Calculated properties

Crystal, Theory, Remark, Result
melt-quenched amorphous Si₁₇.₇La₁₀.₂Ti₅.₇Y₁.₈O₆₄.₇, r2SCAN with HSE06's shift, a learned potential made the glass, theoretical Tauc gap 4.64 eV; refractive index at 633 nm 1.814
melt-quenched amorphous In₂Ge₂Sb₃Se₃, r2SCAN with HSE06's shift, "a learned potential made the glass; this method failed a lab check: Tauc gap, between like materials", theoretical Tauc gap 0.258 eV
melt-quenched amorphous B₂₆.₄Y₆.₆Si₅.₈O₆₁.₂, r2SCAN with HSE06's shift, a learned potential made the glass, theoretical Tauc gap 6.85 eV; refractive index at 633 nm 1.614
melt-quenched amorphous Si₃₅.₈O₄₉.₄N₁₄.₈, r2SCAN with HSE06's shift, a learned potential made the glass, theoretical Tauc gap 5.48 eV; refractive index at 633 nm 1.578